First-principles data

Task: estimate the r2SCAN ΔSCF on r2SCAN+rVV10 geometries result for an O atom (in C2H5O2; bonded to H and C; donating an H bond to O) of reacted acetic acid (turned into C2H5O2 (with H from the slab, on Si)) on α-cristobalite SiO₂(101) surface carrying 4.9 Si-H per nm² (surface coverage 0.61 nm⁻²) (remark: its lab check passed, but had no case like this; other products may be lower).
Answer: core-level O 1s binding energy (from the vacuum level of the adsorbate-free surface, calibrated to one measured line) 538.39 eV, core-level O 1s binding-energy shift (relative to the substrate's own line) 0.66 eV, initial-state part of the O 1s shift (relative to the substrate's own line) 0.17 eV and final-state (screening) part of the O 1s shift (relative to the substrate's own line) 0.49 eV

Q: What does r2SCAN ΔSCF on r2SCAN+rVV10 geometries give for a surface O atom (bonded to H and 2 Zn; accepting an H bond from O; 0.2 Å above the adsorbate-free surface's top heavy atom) beside the adsorbed product of the step O-H* + InEt3 → O-InEt2* + C2H6 on hydroxylated wurtzite ZnO(0001) (5.6 bridging OH/nm²) (surface coverage 0.92 nm⁻²) (remark: its lab check passed, but had no case like this; the slab has an unscreened polarization field; the slab's own field lowers the top's lines by roughly 0.2 eV against the substrate's; the product may have lower forms)?
A: The core-level O 1s binding energy (from the vacuum level of the adsorbate-free surface, calibrated to one measured line) is 534.46 eV, the core-level O 1s binding-energy shift (relative to the substrate's own line) is 1.18 eV and the initial-state part of the O 1s shift (relative to the substrate's own line) is 0.18 eV.

Q: What does r2SCAN ΔSCF on r2SCAN+rVV10 geometries give for an O atom (in Br2HHfO; bonded to H and Hf, and to Hf of the surface) of the adsorbed product of the step O-HfBr3* + H2O → O-HfBr2(OH)* + HBr (earlier: HfBr4 binds at O-H and loses Br as HBr) on hydroxylated monoclinic HfO₂(1̄11) surface (2.3 terminal OH/nm², 2.3 bridging OH/nm²) (surface coverage 0.76 nm⁻²) (remark: its lab check passed, but had no case like this; the product may have lower forms)?
A: The core-level O 1s binding energy (from the vacuum level of the adsorbate-free surface, calibrated to one measured line) is 536.76 eV, the core-level O 1s binding-energy shift (relative to the substrate's own line) is 1.55 eV, the initial-state part of the O 1s shift (relative to the substrate's own line) is 0.55 eV and the final-state (screening) part of the O 1s shift (relative to the substrate's own line) is 1.00 eV.

Q: What does PBEsol ΔSCF on r2SCAN+rVV10 geometries give for a surface O atom (bonded to Ir, and to Nb of the adsorbate; 0.9 Å above the adsorbate-free surface's top heavy atom) beside reacted NbCl5 (split into Cl4Nb (on Ir and O) and Cl (on Ir)) on (2×2) phase of fcc-site O on Ir(111) at 1/4 ML coverage (surface coverage 0.98 nm⁻²) (remark: its lab check passed, but had no case like this; other products may be lower)?
A: The core-level O 1s binding energy (from the Fermi level, calibrated to one measured line) is 530.11 eV.

Task: estimate the PBEsol ΔSCF on r2SCAN+rVV10 geometries result for an O atom (in CO2; bonded to C, and to 3 Ti of the surface) of reacted CO2 (turned into CHNO2 (with NH from the slab, on Ti)) on NH-terminated TiN(111) (1 ML of NH on the sites of the next N layer) (surface coverage 1.08 nm⁻²) (remark: its lab check passed, but had no case like this; an idealized termination; other products may be lower).
Answer: core-level O 1s binding energy (from the Fermi level, calibrated to one measured line) 531.68 eV